Simulation summary

Ba₂BiO₆Ru (Fm3̄m) | r2SCAN | ΔHf -2.04 eV per atom